Calculated properties

Task: estimate the r²SCAN result for silver indium disulfide in Pna2_1, #33 (absolute temperature 300 K).
Answer: third- to second-order force ratio F3/F2 in percent at classical thermal displacements 24, Γ_4ph as a percentage of Γ_total for heat-carrying phonons 33 and coherences' conductivity κC as a percentage of total lattice thermal conductivity 11

Q: What does r²SCAN give for niobium(IV) oxide in P-1, #2 (absolute temperature 600 K)?
A: The third- to second-order force ratio F3/F2 in percent at classical thermal displacements is 22, the Γ_4ph as a percentage of Γ_total for heat-carrying phonons is 9 and the coherences' conductivity κC as a percentage of total lattice thermal conductivity is 11.